r2SCAN predicts that Al3MnNi4 [R-3m] has a density of 6.50 g cm⁻³, an energy above the convex hull of competing phases of 8 meV per atom, a cohesive energy (E_coh) of 4.65 eV/atom and a DOS(E_F) of 0.56 per eV per atom.